Simulation summary

crystal & space group & case & functional & remark & result \\
\hline
free-standing (111) slab of polar orthorhombic (Pca21) Hf$_{0.5}$Zr$_{0.5}$O$_2$ with 4 cation layers & - & polar axis c, Hf and Zr in alternate planes, bare & r²SCAN+rVV10 & not checked against measurements & polar displacement in the middle of the film as a fraction of the bulk value, along the bulk displacement direction 74 %; abs. IP polar displacement, cations vs. anions, film center 0.217 angstrom; polar displacement of cations relative to anions at the film center, toward the positive surface 0.060 angstrom \\
decomposition of surface-bound H$_2$ to 2 surface-bound hydrogen atoms on Ir(111) already carrying 16.5 Si per nm² & - & 1.03 nm² cell & r²SCAN+rVV10//rev-vdW-DF2 & the same calculation in rev-vdW-DF2 missed its lab check on clean surfaces' barriers; the layer has a lower arrangement that the search missed; the layer is metastable & reverse barrier height, E$_b$,rev, from products at infinite separation on the surface 2.09 eV; saddle-point energy with respect to the gaseous reactant 0.69 eV \\
OH⁻ formation from SbO(OH)$_2$ by gas-phase DEA with loss of neutral SbO(OH) & - & - & ωB97M-V//ωB97X-D3(BJ) & not checked against measurements & 0 K thermochemical limit for the reaction 0.22 eV \\
clean Si(001)-(2×1) surface with As as the topmost atomic layer & - & reaction InCH3(g) → InCH3* (adsorption of a growth species), 2.36 nm² cell & HSE06-D3(BJ)//r²SCAN+rVV10 & not checked against measurements; its electronic state is in doubt & reaction energy for adsorption (negative if exothermic) -1.25 eV \\
reaction Al(N(CH3)2)3Cl* → Al(N(CH3)2)2Cl* + N(CH3)2* on Al-terminated θ-CuAl2(001) & - & - & optB88-vdW//rev-vdW-DF2 & this method puts whole depositions too far uphill & ΔE$_r$ (each adsorbed species calculated separately) -0.04 eV \\
amorphous In-Ga-Zn oxide (In:Ga:Zn = 1:3:2) & - & O atom (neighbours Ga at 1.82 Å (which has 3 O), Ga at 1.87 Å (4 O), Zn at 1.96 Å (4 O); 2.89 Å from the defect) at an O vacancy (charge +1; the missing O was bonded to 3 Ga; nearest metals Ga at 1.7 Å, Ga at 1.9 Å, Ga at 2.2 Å, Ga at 3.4 Å and Ga at 3.5 Å) & DFT (r2SCAN) & a learned potential made the glass; this form is never the stable one in HSE06 & site-projected s spin magnetisation (PAW sphere) 0.004 electrons; l = 1 projected spin population in the atom's PAW augmentation sphere 0.058 electrons \\
initially bare Al(111), after adsorbing 1.2 H per nm² & - & reaction H(g) → H(surface), 0.83 nm² cell & rev-vdW-DF2//r²SCAN+rVV10 & r2SCAN+rVV10 missed its lab check & mean energy of reaction for building up this coverage from zero -2.19 eV \\
germanium & - & Co at an interstitial site, in its lowest form at each charge & DFT (r2SCAN) & - & relaxation volume at charge +1, Fermi level at the top of the valence band 7.6 Å^3; defect relaxation volume in charge state +1 at E$_F$ = E$_{CBM}$ 15.0 Å^3; dΔE_f/dε for (001) in-plane biaxial strain (positive in tension), q = +1, ε$_F$ = 0 at the VBM -44 meV/%; strain sensitivity of the charged-state formation energy at the VBM, q = +1, uniaxial tensile stress along [110], signed per unit tensile strain -22 meV/% \\
splitting of surface-bound MoO(NH$_3$)(OH) into surface-bound MoO$_2$(NH$_3$) and one hydrogen adatom on the (001) face of beta-Mo$_2$N terminated by molybdenum and nitrogen & - & - & harmonic transition-state theory on RPBE//rev-vdW-DF2 & - & 200 °C forward rate constant, log10(k/s⁻¹) 6.0; 300 °C forward rate constant, log10(k/s⁻¹) 7.3; 400 °C forward rate constant, log10(k/s⁻¹) 8.1; log10 of the reverse reaction rate per site in s⁻¹ at unit coverages and 300 °C 0.8 \\
o-Hf$_{0.5}$Zr$_{0.5}$O$_2$ (Pca2₁, polar) & - & (101) film at -2% biaxial strain, one quasi-random Hf16Zr16O64 cell & r²SCAN+rVV10 & - & average Born effective charge of Hf 5.25 e; average Born effective charge of Zr 5.33 e; average Born effective charge of O -2.64 e \\
moly disilicide & - & (2 1 -1) facet, C11b structure, unreconstructed, vicinal to (110), second lowest-energy edge termination in PBEsol at midway chemical potentials, whose least coordinated atom is Si with 5 neighbours, with 1 more Si atom per period than the crystal and its terraces would have & RPBE on rescaled PBEsol geometries & not checked against measurements & surface formation energy (chemical potentials midway between the pure elements' limits) 2.31 J m⁻² \\
amorphous Al2O3 with 7.2 OH per nm² & - & reaction O-[C3H9Si]* + Mo(NMe2)4 → O-Mo(NMe2)3* + [C3H9Si]NMe2 (Mo(NMe2)4 = tetrakis(dimethylamido)molybdenum) at a full inhibitor layer of (dimethylamino)trimethylsilane (bound by SiMe3(NMe2) + H* → SiC3H9* + C2H7N; 2.7 per nm²), less one molecule per cell,, 1.11 nm² cell, gas at 10 Pa & transition-state theory on rev-vdW-DF2//r²SCAN+rVV10 & not checked against measurements; an unconfirmed saddle; one patch of a glass that a learned potential made; the slab has a lower form; with estimated vibrations & log10 of the forward rate constant from the adsorbed state (s⁻¹) at 250 °C -9.6 \\
zinc-blende AlAs & F-43m & Sb on As's site, neutral, 1e20 defects/cm³ & r²SCAN + T-matrix and Boltzmann transport & this method missed its lab check & phononic thermal conductivity k$_{ph}$ at 200 K 72.3 W m-1 K-1; phononic thermal conductivity k$_{ph}$ at 400 K 39.8 W m-1 K-1; phononic thermal conductivity k$_{ph}$ at 600 K 27.5 W m-1 K-1 \\
pristine (0001) facet of Co & - & ordered monolayer of the thiol C11H24OS (R-SH → RS* + ½ H2, R = 11-hydroxyundecyl), 5.44 molecules per nm², 2 per cell & optB88-vdW on rev-vdW-DF2 geometries & not checked against measurements; noisy by about 0.05 eV & work function Φ of the uncoated substrate 5.24 eV \\
the Σ11 (441)/(-2-25)[1-10] asymmetric tilt grain boundary in bcc Ta & - & - & LAK + Landauer transport & the same calculation in r2SCAN missed its lab check; may depend on the cell's size & specific resistance 1.02 fΩ m²; mean electron reflectivity seen from the (441) grain 62.3 %; mean electron reflectivity seen from the (-2-25) grain 62.7 %; ballistic Landauer conductance per unit area 0.6147 ×10¹⁵ S/m² \\
low-density amorphous InGaZnO$_4$ (5.24 g/cm³) & - & O atom (bonded to 1 In, 1 Ga and 2 Zn at 1.80 to 2.34 Å), defect-free, quenched sample 5 & r²SCAN with semicore states & such values missed their lab check; a learned potential made the glass; the sign means little, as η is near 1 & C_Q(¹⁷O) 3.41 MHz \\